DFT results

crystal  space group  theory  remark  highest optical phonon frequency at Γ [cm^-1]
CrB-type vanadium monoboride  Cmcm, #63  r2SCAN  without LO-TO splitting  791